Calculated properties

Formula  Symmetry  Method  Re(ε) at 633 nm  Optical dielectric constant (imaginary part, 633 nm)
YCo2NiB  P4/mmm  r2SCAN meta-GGA  -1.1  16
Mg2RhBi2  I4_1/amd, No. 141  r2SCAN+rVV10  -5.1  21
SrCuBi2  I4/mmm, No. 139  r2SCAN+rVV10  -0.94  3.5
ScMo13P9  P-6m2, No. 187  r2SCAN meta-GGA  3.7  25
URh2Si2  I4/mmm, No. 139  r2SCAN meta-GGA  -1.7  22
ScIrGe  P4/nmm  r2SCAN meta-GGA  12  10
ZrCrSi  I4/mmm, No. 139  r2SCAN meta-GGA  0.65  22
MgAu4  I4/m  r2SCAN meta-GGA  -15  8.0
BaPdP2  Cmcm, No. 63  r2SCAN meta-GGA  -1.4  7.8
BaPd5Ga2  Immm, No. 71  r2SCAN meta-GGA  -1.6  24
NbCuGaAl  Pmmm, No. 47  r2SCAN meta-GGA  8.5  16
Mg2InGa5  Pbam, No. 55  r2SCAN meta-GGA  -43  17
CaRh4As2  P42/mnm  r2SCAN meta-GGA  -8.0  29
SmPtSn  P-62m, No. 189  r2SCAN meta-GGA  4.7  20
LaPtAl2Ge  I4mm, No. 107  r2SCAN meta-GGA  4.7  23
MgRh2Ge  P4/mmm, No. 123  r2SCAN meta-GGA  4.6  17
Ca2GaSbP  P2_1/m, No. 11  r2SCAN+rVV10  9.9  9.1
Li2In5  P4/mbm, No. 127  r2SCAN meta-GGA  -32  15
Mg3Au2Bi  P4/mmm  r2SCAN meta-GGA  -23  14
ScCo2Ga  Fm-3m, No. 225  r2SCAN meta-GGA  6.2  20
MgRuGe4  I4/mcm, No. 140  r2SCAN meta-GGA  11  25
Sc2Ni2Sn  Cmmm, No. 65  r2SCAN meta-GGA  -0.58  14
CaLa2Te3  P-3m1, No. 164  r2SCAN+rVV10  2.1  3.6
Mg4Ag5Al  P4/mmm, No. 123  r2SCAN meta-GGA  -12  26
Mg2Pt3In  P-3m1, No. 164  r2SCAN meta-GGA  -8.3  11
K2Tl(CO3)2  C2/m, No. 12  r2SCAN meta-GGA  2.1  0.10
Zr2MnZn  P4/mmm, No. 123  r2SCAN meta-GGA  -0.05  18
BaRh4P2  P4_2/mnm, No. 136  r2SCAN meta-GGA  -6.4  24
Ni2PdAl3  P4/mmm, No. 123  r2SCAN meta-GGA  -1.4  4.8
Ca2RhGa12  P4/mmm  r2SCAN meta-GGA  2.9  28
InGa5  Immm  r2SCAN meta-GGA  -39  31
Y2ZnSi2  P4/mbm, No. 127  r2SCAN meta-GGA  8.1  16